DFT results

* cubic WAu intermetallic (Pm-3m, cubic): WC (remark: doubtful: it includes the strain energy of another functional's geometry) mixing energy relative to Au and W in the Im-3m structure 746.8 meV/atom